Simulation summary

GFN1-xTB (tight binding) predicts that ordered Hf0.25Ti0.75N (space group Cmmm) (+1% equibiaxial strain in (100)) has an energy difference ΔE with respect to the unstrained lattice of 2.918 meV per atom and an average of the two in-plane principal stresses (tension taken as positive) of 4.059 GPa.

PET-OMAD-S (machine-learned potential) gives SiP2O7 (space group P63/m) (+1% equibiaxial strain in (0001)) an energy difference ΔE with respect to the unstrained lattice of 1.052 meV per atom and an average of the two in-plane principal stresses (tension taken as positive) of 1.415 GPa.

DFT-PBEsol gives Ba2TiSnO6 (space group P4/mmm) (+1.5% strain applied along the [110] axis) an energy difference ΔE with respect to the unstrained lattice of 2.221 meV per atom and a uniaxial stress σ (positive in tension) of 3.787 GPa.

PET-MAD-S 1.6 (machine-learned potential) predicts that B2 CoAl (space group Pm-3m) (+1% equibiaxial strain in (110)) has an energy difference ΔE with respect to the unstrained lattice of 2.625 meV per atom and an average of the two in-plane principal stresses (tension taken as positive) of 3.711 GPa.

PET-OMat-S (machine-learned potential) gives cubic BaZrO3 (space group Pm-3m) (+2.25% uniaxial strain along [001], other dimensions held) an energy difference ΔE with respect to the unstrained lattice of 6.285 meV per atom and a uniaxial stress σ (positive in tension) of 5.652 GPa.

DFT-PBEsol gives ordered BaZr0.5Ti0.5S3 (space group P-3m1) (biaxially strained by -3.6% in the (11-20) plane, cell otherwise fixed) an energy difference ΔE with respect to the unstrained lattice of 23.52 meV per atom and an average of the two in-plane principal stresses (tension taken as positive) of -4.645 GPa.

Stillinger-Weber (force field) gives Hg2Zn6S7Se (space group P3m1) (+1% biaxial strain in the (11-20) plane) an energy difference ΔE with respect to the unstrained lattice of 1.573 meV per atom and an average of the two in-plane principal stresses (tension taken as positive) of 1.139 GPa.

PET-OMat-S (machine-learned potential) predicts that ordered Sc0.5Ga0.5N (space group R-3m) (-0.5% equibiaxial strain in (0001)) has an energy difference ΔE with respect to the unstrained lattice of 0.760 meV per atom and an average of the two in-plane principal stresses (tension taken as positive) of -2.294 GPa.

rigid-ion Morse (force field) gives Ca2CuFeO4 (space group P4/mmm) (+1.2% equibiaxial strain in (001)) (remark: doubtful: it relaxed to a cell whose proportions differ from the given one's by over 8%) an energy difference ΔE with respect to the unstrained lattice of 5.030 meV per atom and an average of the two in-plane principal stresses (tension taken as positive) of 5.815 GPa.

SevenNet-l3i5 (machine-learned potential) gives Ni7Au (space group P4/mmm) (-1.5% biaxial strain in the (001) plane) an energy difference ΔE with respect to the unstrained lattice of 3.047 meV per atom and an average of the two in-plane principal stresses (tension taken as positive) of -2.881 GPa.

CHGNet 0.3.0 (machine-learned potential) predicts that Ca2Ta2O7 (space group Fd-3m) (+0.75% biaxial strain in the (111) plane) has an energy difference ΔE with respect to the unstrained lattice of 1.366 meV per atom and an average of the two in-plane principal stresses (tension taken as positive) of 2.136 GPa.

MACE-MPA-0 (machine-learned potential) predicts that ordered Mg0.5Zn0.5Se (space group P3m1) (-0.5% strain applied along the [1-100] axis) has an energy difference ΔE with respect to the unstrained lattice of 0.112 meV per atom and a uniaxial stress σ (positive in tension) of -0.280 GPa.

DFT (r2SCAN) gives YSc4InN6 (space group C2/m) (+2.4% biaxial strain in the (001) plane) (remark: doubtful) an energy difference ΔE with respect to the unstrained lattice of 18.35 meV per atom.

DFT-PBEsol gives alpha-quartz SiO2 (-3% equibiaxial strain in (0001)) an energy difference ΔE with respect to the unstrained lattice of 7.090 meV per atom and an average of the two in-plane principal stresses (tension taken as positive) of -2.651 GPa.

PET-OMAD-S (machine-learned potential) gives Ir2Pd (space group I4/mmm) (-3% strain applied along the [001] axis) an energy difference ΔE with respect to the unstrained lattice of 12.47 meV per atom and a uniaxial stress σ (positive in tension) of -9.363 GPa.

DFT-PBEsol gives Sc3Al2InN6 (space group C2/m) (biaxially strained by +3% in the (001) plane, cell otherwise fixed) (remark: doubtful) an energy difference ΔE with respect to the unstrained lattice of 28.36 meV per atom.

MACE-MPA-0 (machine-learned potential) gives an atomically thin sheet of V2MoO8 (uniaxial strain of +0.5% parallel to the shortest primitive vector) an energy difference ΔE with respect to the unstrained lattice of 0.152 meV per atom and a 2D uniaxial stress σ (positive in tension) of 0.313 N/m.

MACE-MPA-0 (machine-learned potential) gives BaSrIrO4 (space group I4mm) (-1.5% strain applied along the [100] axis) an energy difference ΔE with respect to the unstrained lattice of 1.358 meV per atom and a uniaxial stress σ (positive in tension) of -1.981 GPa.

SevenNet-0 (machine-learned potential) gives Cr2FeCoO6 (space group R3) (biaxially strained by +1% in the (11-20) plane, cell otherwise fixed) an energy difference ΔE with respect to the unstrained lattice of 2.047 meV per atom and an average of the two in-plane principal stresses (tension taken as positive) of 3.076 GPa.

SevenNet-l3i5 (machine-learned potential) gives Ti3Ni3Ga2B (space group Amm2) (-1% equibiaxial strain in (001)) (remark: doubtful: it relaxed to a cell whose proportions differ from the given one's by over 8%) an energy difference ΔE with respect to the unstrained lattice of 1.219 meV per atom and an average of the two in-plane principal stresses (tension taken as positive) of -1.478 GPa.

MACE-MPA-0 (machine-learned potential) predicts that ordered AlP0.5As0.5 (space group R3m) (-1.5% equibiaxial strain in (0001)) has an energy difference ΔE with respect to the unstrained lattice of 5.555 meV per atom and an average of the two in-plane principal stresses (tension taken as positive) of -2.734 GPa.

PET-OMat-S (machine-learned potential) gives C49 TiSi2 (space group Cmcm) (+1.5% equibiaxial strain in (001)) an energy difference ΔE with respect to the unstrained lattice of 4.429 meV per atom and an average of the two in-plane principal stresses (tension taken as positive) of 3.199 GPa.

PBE+U+D3(BJ) predicts that Cu2CdSnO4 (space group C2/m) (biaxially strained by +1.5% in the (001) plane, cell otherwise fixed) has an energy difference ΔE with respect to the unstrained lattice of 5.913 meV per atom and an average of the two in-plane principal stresses (tension taken as positive) of 4.170 GPa.

DFT (r2SCAN) gives MoN (space group P63/mmc) (+2.4% uniaxial strain along [0001], other dimensions held) an energy difference ΔE with respect to the unstrained lattice of 12.86 meV per atom and a uniaxial stress σ (positive in tension) of 16.93 GPa.